| Compound | Symmetry | System | Method | Remark | Result |
|---|---|---|---|---|---|
| Bi2Se3 | - | sheet, two layers, turned 180°, Se over Bi | PBE+D3(BJ) | - | adhesion energy between the two layers 0.376 J m-2 |
| Pt1 S1 Se1 | - | nanosheet | DFT-LDA | doubtful: it includes the strain energy of another functional's geometry | formation energy -0.37 eV atom⁻¹ |
| CsRbAu2Te2 | P2/m | 2 + 2 superlattice | PET-OMat-S (machine-learned potential) | doubtful: it relaxed to a cell whose proportions differ from the given one's by over 8% | shear modulus (VRH average) 3.34 GPa; polycrystalline Young's modulus (Hill) 8.96 GPa |
| Sb2 Sn1 Te4 | - | nanosheet, bilayer, parallel stacking, Te above subsurface Te | rev-vdW-DF2 | - | ionization potential 4.87 eV |
| Fe1 W1 | P4/nmm | (2,2) superlattice | RPBE | not the ground state; doubtful: it includes the strain energy of another functional's geometry | formation energy 0.16 eV atom⁻¹ |
| ordered MgSn0.5Ge0.5O3 | Cm | (1,1) superlattice | r2SCAN meta-GGA | doubtful | hole eff. mass (directional harmonic avg.) 4.553 m_e |
| tin disulfide (SnS2) | - | nanosheet, bilayer, 180° twist, S above subsurface S | HSE06 hybrid DFT | - | conduction band minimum below the vacuum level 5.04 eV |
| Cr1 V1 | Pm-3m | (1,1) superlattice | PET-MAD-S 1.6 (machine-learned potential) | - | V/N 12.3 A^3/atom |
| tungsten ditelluride (WTe2) | - | nanosheet, bilayer, one layer rotated by 180°, Te directly above W | DFT-LDA | - | conduction band minimum below the vacuum level 3.90 eV |
| SnO2 | - | sheet, two layers, parallel, O over O | PBE+D3(BJ) | - | ionization potential 8.25 eV |
| Al1 Ga1 N6 Sc4 | Pmmm | (1,1) superlattice | DFT (PBE) | - | V/N 10.8 A^3/atom |
| SiGeO4 | F-43m | 1 + 1 superlattice | DFT (PBEsol) | - | electron band mass 0.48 m_e |